Computed values

Q: What does r2SCAN+U+rVV10 shifted to the HSE06 gap give for K2PbMnCl6 (space group C2/m)?
A: The onset of direct absorption at 1 per μm is 4.58 eV, the computed onset above band gap is 0.14 eV, the onset of direct absorption at 10 per μm is 4.89 eV, the direct absorption at 589 nm is 0.00 per μm and the efficiency of an ideal solar cell 0.5 μm thick by direct absorption is 0.0 %.

Task: estimate the r2SCAN shifted to the HSE06 gap result for Ra2PdH6 (space group Cmce).
Answer: onset of direct absorption at 1 per μm 2.88 eV, computed onset above band gap 0.02 eV, onset of direct absorption at 10 per μm 2.97 eV, direct absorption at 589 nm 0.00 per μm and efficiency of an ideal solar cell 0.5 μm thick by direct absorption 5.9 %

Q: What does r2SCAN shifted to the HSE06 gap give for Nb2RaK2O7 (space group I4/mmm)?
A: The onset of direct absorption at 1 per μm is 4.00 eV, the computed onset above band gap is 1.31 eV, the onset of direct absorption at 10 per μm is 4.09 eV, the direct absorption at 589 nm is 0.00 per μm and the efficiency of an ideal solar cell 0.5 μm thick by direct absorption is 0.7 %.

Q: What does r2SCAN shifted to the HSE06 gap give for CrHo2O6 (space group C2/c) (remark: 4f levels left out)?
A: The onset of direct absorption at 1 per μm is 3.10 eV, the computed onset above band gap is 0.06 eV, the onset of direct absorption at 10 per μm is 3.30 eV, the direct absorption at 589 nm is 0.00 per μm and the efficiency of an ideal solar cell 0.5 μm thick by direct absorption is 3.6 %.

Task: estimate the r2SCAN+rVV10 shifted to the HSE06 gap result for VSbO2F6 (space group P-1).
Answer: onset of direct absorption at 1 per μm 5.08 eV, computed onset above band gap 0.29 eV, onset of direct absorption at 10 per μm 5.10 eV, direct absorption at 589 nm 0.00 per μm and efficiency of an ideal solar cell 0.5 μm thick by direct absorption 0.0 %

Q: What does r2SCAN shifted to the HSE06 gap give for MoKSbO6 (space group Ima2)?
A: The onset of direct absorption at 1 per μm is 3.98 eV, the computed onset above band gap is 0.06 eV, the onset of direct absorption at 10 per μm is 4.16 eV, the direct absorption at 589 nm is 0.00 per μm and the efficiency of an ideal solar cell 0.5 μm thick by direct absorption is 0.0 %.

Task: estimate the r2SCAN+rVV10 shifted to the HSE06 gap result for GeS2O8 (space group C2/m).
Answer: onset of direct absorption at 1 per μm 6.30 eV, computed onset above band gap 0.56 eV, onset of direct absorption at 10 per μm 6.93 eV, direct absorption at 589 nm 0.00 per μm and efficiency of an ideal solar cell 0.5 μm thick by direct absorption 0.0 %

Task: estimate the r2SCAN shifted to the HSE06 gap with spin–orbit coupling result for PbSr2I6 (space group C2/m).
Answer: onset of direct absorption at 1 per μm 3.03 eV, computed onset above band gap 0.08 eV, onset of direct absorption at 10 per μm 3.28 eV, direct absorption at 589 nm 0.00 per μm and efficiency of an ideal solar cell 0.5 μm thick by direct absorption 4.1 %

Q: What does r2SCAN+U shifted to the HSE06 gap give for KCo4P3O12 (space group Pnnm)?
A: The onset of direct absorption at 1 per μm is 4.81 eV, the computed onset above band gap is 0.49 eV, the onset of direct absorption at 10 per μm is 5.99 eV, the direct absorption at 589 nm is 0.00 per μm and the efficiency of an ideal solar cell 0.5 μm thick by direct absorption is 0.0 %.

Task: estimate the r2SCAN shifted to the HSE06 gap result for CaNa4P6O18 (space group C2/c).
Answer: onset of direct absorption at 1 per μm 8.10 eV, computed onset above band gap 0.74 eV, onset of direct absorption at 10 per μm 9.15 eV, direct absorption at 589 nm 0.00 per μm and efficiency of an ideal solar cell 0.5 μm thick by direct absorption 0.0 %

Q: What does r2SCAN+U shifted to the HSE06 gap give for ZnVF6 (space group C2/m)?
A: The onset of direct absorption at 1 per μm is 3.40 eV, the computed onset above band gap is 0.06 eV, the onset of direct absorption at 10 per μm is 6.12 eV, the direct absorption at 589 nm is 0.00 per μm and the efficiency of an ideal solar cell 0.5 μm thick by direct absorption is 0.8 %.

Task: estimate the r2SCAN shifted to the HSE06 gap result for PrDyO2(OH)2 (space group Pm) (remark: 4f levels left out).
Answer: onset of direct absorption at 1 per μm 5.85 eV, computed onset above band gap 0.49 eV, onset of direct absorption at 10 per μm 6.23 eV, direct absorption at 589 nm 0.00 per μm and efficiency of an ideal solar cell 0.5 μm thick by direct absorption 0.0 %

Task: estimate the r2SCAN+rVV10 shifted to the HSE06 gap result for Ba2BS6 (space group P21/c).
Answer: onset of direct absorption at 1 per μm 3.27 eV, computed onset above band gap 0.03 eV, onset of direct absorption at 10 per μm 3.89 eV, direct absorption at 589 nm 0.00 per μm and efficiency of an ideal solar cell 0.5 μm thick by direct absorption 2.1 %

Task: estimate the r2SCAN+rVV10 shifted to the HSE06 gap result for H5As3O10 (space group P-1).
Answer: onset of direct absorption at 1 per μm 5.79 eV, computed onset above band gap 0.25 eV, onset of direct absorption at 10 per μm 6.60 eV, direct absorption at 589 nm 0.00 per μm and efficiency of an ideal solar cell 0.5 μm thick by direct absorption 0.0 %

Task: estimate the r2SCAN+U shifted to the HSE06 gap result for Li2NiCl4 (space group Cmmm).
Answer: onset of direct absorption at 1 per μm 4.60 eV, computed onset above band gap 0.17 eV, onset of direct absorption at 10 per μm 5.09 eV, direct absorption at 589 nm 0.00 per μm and efficiency of an ideal solar cell 0.5 μm thick by direct absorption 0.0 %

Q: What does r2SCAN shifted to the HSE06 gap give for matlockite-type PmOCl (remark: 4f levels left out)?
A: The onset of direct absorption at 1 per μm is 6.72 eV, the computed onset above band gap is 0.59 eV, the onset of direct absorption at 10 per μm is 6.97 eV, the direct absorption at 589 nm is 0.00 per μm and the efficiency of an ideal solar cell 0.5 μm thick by direct absorption is 0.0 %.

Q: What does r2SCAN+U shifted to the HSE06 gap give for RbFe(SO4)2 (space group P-3)?
A: The onset of direct absorption at 1 per μm is 3.84 eV, the computed onset above band gap is 0.11 eV, the onset of direct absorption at 10 per μm is 3.91 eV, the direct absorption at 589 nm is 0.00 per μm and the efficiency of an ideal solar cell 0.5 μm thick by direct absorption is 0.2 %.

Q: What does r2SCAN+rVV10 shifted to the HSE06 gap give for C11H11CdN3O8 (space group P-1)?
A: The onset of direct absorption at 1 per μm is 3.17 eV, the computed onset above band gap is 0.05 eV, the onset of direct absorption at 10 per μm is 4.33 eV, the direct absorption at 589 nm is 0.00 per μm and the efficiency of an ideal solar cell 0.5 μm thick by direct absorption is 1.4 %.

Q: What does r2SCAN+U+rVV10 shifted to the HSE06 gap give for WFeCl5 (space group C2/c)?
A: The onset of direct absorption at 1 per μm is 3.02 eV, the computed onset above band gap is 0.08 eV, the onset of direct absorption at 10 per μm is 4.71 eV, the direct absorption at 589 nm is 0.00 per μm and the efficiency of an ideal solar cell 0.5 μm thick by direct absorption is 3.9 %.

Task: estimate the r2SCAN+rVV10 shifted to the HSE06 gap result for In3PbCs3Br8 (space group R-3m).
Answer: onset of direct absorption at 1 per μm 3.76 eV, computed onset above band gap 0.56 eV, onset of direct absorption at 10 per μm 4.19 eV, direct absorption at 589 nm 0.00 per μm and efficiency of an ideal solar cell 0.5 μm thick by direct absorption 0.7 %

Task: estimate the r2SCAN shifted to the HSE06 gap with spin–orbit coupling result for K2Tl2PbCl6 (space group C2/m).
Answer: onset of direct absorption at 1 per μm 3.72 eV, computed onset above band gap 0.11 eV, onset of direct absorption at 10 per μm 3.84 eV, direct absorption at 589 nm 0.00 per μm and efficiency of an ideal solar cell 0.5 μm thick by direct absorption 0.5 %

Q: What does r2SCAN+rVV10 shifted to the HSE06 gap give for ThPbI6 (space group P-31c)?
A: The onset of direct absorption at 1 per μm is 3.24 eV, the computed onset above band gap is 0.31 eV, the onset of direct absorption at 10 per μm is 3.29 eV, the direct absorption at 589 nm is 0.00 per μm and the efficiency of an ideal solar cell 0.5 μm thick by direct absorption is 2.4 %.

Task: estimate the r2SCAN+rVV10 shifted to the HSE06 gap result for h-BN (space group P63/mmc).
Answer: onset of direct absorption at 1 per μm 4.90 eV, computed onset above band gap 0.03 eV, onset of direct absorption at 10 per μm 5.07 eV, direct absorption at 589 nm 0.00 per μm and efficiency of an ideal solar cell 0.5 μm thick by direct absorption 0.0 %

Q: What does r2SCAN+rVV10 shifted to the HSE06 gap give for Sn2RaCl6 (space group C2/m)?
A: The onset of direct absorption at 1 per μm is 4.02 eV, the computed onset above band gap is 0.06 eV, the onset of direct absorption at 10 per μm is 4.12 eV, the direct absorption at 589 nm is 0.00 per μm and the efficiency of an ideal solar cell 0.5 μm thick by direct absorption is 0.0 %.